DFT results

According to HSE06, a Nb_Si center in InSiTe3 in P-31m, trigonal (1 in 6) has a calculated largest gap near EF of 0.588 eV and a calculated energy gap between occupied and unoccupied states of 0.000 eV.
According to SevenNet-l3i5+D3(BJ) (machine-learned potential), F substituting for N in InN in F-43m (1 in 16) has a ΔE_sub of -2.36 eV.
According to rev-vdW-DF2, the (100) TiV2WN2 surface in Imm2, orthorhombic (7.9 Å film) (remark: doubtful: it includes the strain energy of another functional's geometry) has a surface energy of 2.39 J/m².
At the HSE06 level, a (10-10)-cut slab of Fe2Ge (about 11 Å thick, with Co for the outermost Fe) shows a calculated electronic band gap of 0.00 eV.
According to PBEsol, a neutral Co-on-B antisite in MnCo3B2 in Fmm2 (36-atom cell) has a DOS near EF (about ±0.4 eV) of 0.962 states/eV per atom, a DOS spin polarization near EF of -13.52 %, a total spin magnetic moment of the cell of 28.2 μB and a largest local magnetic moment (spin contribution) of 1.965 μB.
According to r2SCAN, an As_Ni (q = 0) center in Mg2Ni3As in R-3m, rhombohedral (24-atom cell) has a DOS near EF (about ±0.4 eV) of 0.437 states/eV per atom.
At the r2SCAN level, a Va_Pt (q = 0) center (site 4 of 5) in VMoPt14 in P4/mmm, tetragonal (32-atom cell, from the pure elements) shows a defect formation energy of 1.21 eV.
According to HSE06+D3, KSnFBr2 in P21/m, monoclinic has a calculated smallest direct gap of 3.849 eV.
According to r2SCAN+rVV10, the (100) Sr4PbS5 surface in I4/mmm, tetragonal (6.3 Å film) has a conduction band minimum below the vacuum level of 3.54 eV.
According to LDA, ZrGeO4 in P4/nbm, tetragonal (remark: doubtful: it includes the strain energy of another functional's geometry) has an enthalpy of mixing ΔH_mix from the Pbcn end members GeO2 and ZrO2 of -32.03 meV atom⁻¹.
According to HSE06, In3S4 in I41/amd, tetragonal has a DOS near EF (about ±0.4 eV) of 0.300 states/eV per atom.
According to HSE06, the (010) Mg2YAu surface in Cmcm, orthorhombic (15.2 Å film) has a work function φ of 2.89 eV.
At the MACE-MPA-0 (machine-learned potential) level, BaCu2Te2 in Pnma, orthorhombic shows an enthalpy of formation of -0.75 eV atom⁻¹.
According to PBEsol, a Mn_Hf center in Hf2Ta3Nb3C8 in C2/m, monoclinic (1 in 4) has a DOS near EF (about ±0.4 eV) of 0.370 states/eV per atom, a DOS spin polarization near EF of 4.17 %, a total spin magnetic moment of the cell of 1.704 μB and a largest local magnetic moment (spin contribution) of 1.984 μB.
According to EAM (force field), the (110) TiMo3 surface in Fm-3m, cubic (4.4 Å film) has a surface energy of 1.93 J/m².
According to PBEsol, a two-dimensional structure of SnGeSb4Te8 has a conduction band minimum below the vacuum level of 4.23 eV.
According to SOGGA, a Sn_Mg center in MgIn8 in I4/mmm, tetragonal (1 in 4) (remark: doubtful: it includes the strain energy of another functional's geometry) has a ΔE_sub of 0.05 eV.
According to r2SCAN, an In_Si center (site 2 of 5) in SnSi5C6 in Cm, monoclinic (1 in 15) has a ΔE_sub of 3.32 eV.
At the HSEsol level, the (110) Rh8Cu surface in I4/mmm, tetragonal (11.3 Å film) shows a work function φ of 5.20 eV.
At the r2SCAN+SOC level, the (100) Pt2Ni surface in I4/mmm, tetragonal (5.4 Å film) shows a surface energy of 1.98 J/m².
According to vdW-DF, BrCl in Cmcm, orthorhombic has a directionally averaged hole effective mass (harmonic mean) of 2.074 m_e, an isotropic shear modulus μ (Hill approximation) of 4.04 GPa, an isotropic Young's modulus in the Voigt–Reuss–Hill (VRH) scheme of 10.45 GPa and a Poisson's ratio from the Hill-averaged bulk and shear moduli of 0.292.
At the DD-r2SCANH level, Pb6S5Se in P-3m1, trigonal shows a calculated largest gap near EF of 0.944 eV and a calculated energy gap between occupied and unoccupied states of 0.944 eV.
According to r2SCAN, the (101) surface of Sr2BiF2 in I4/mmm (11.6 Å film) has a work function φ of 1.83 eV.
According to PBEsol, a Ge_P center in Fe2P2O7 in C2/m, monoclinic (1 in 6) (remark: doubtful: the cells may differ in a second way, such as a distortion that only some of them made, so their differences needn't come from the stated change) has a ΔE_sub of 1.64 eV.
According to PBEsol, a Tc_i (q = 0) center in Rb2TcF6 in P-3m1, trigonal (27-atom cell, from the pure elements) has a defect formation energy of 1.70 eV.
According to PBEsol, CrCoAl5 in P4/mmm, tetragonal has a DOS near EF (about ±0.4 eV) of 0.475 states/eV per atom, a DOS spin polarization near EF of 11.77 % and a largest local magnetic moment (spin contribution) of 2.380 μB.
According to PBE0, a neutral H vacancy in BaHSI in P63mc (32-atom cell) (remark: doubtful) has a calculated largest gap near EF of 2.798 eV.
According to r2SCAN, NiMoO4 in Cmcm has an enthalpy of formation of -1.83 eV atom⁻¹. Experiment gives NiMoO4 (C2/m) a formation enthalpy of -251.3 kcal/mol (298 K).
At the HSE06 level, the (010) YScGe2 surface in Pmc21, orthorhombic (11.1 Å film) shows a calculated electronic band gap of 0.00 eV.
According to HSE06, a (101)-cut slab of Ru2PtAl3 (about 11 Å thick ({310} on the underlying cubic axes)) has a calculated electronic band gap of 0.00 eV.
At the r2SCAN+rVV10 level, a Va_Tl (q = 0) center in Rb4TlF5 in I4, tetragonal (40-atom cell, from the pure elements) shows a defect formation energy of 2.27 eV.
At the PBEsol level, the (100) Y2MnAsO8 surface in I-4m2, tetragonal (3.5 Å film) shows an ionization potential (IP) of 5.39 eV.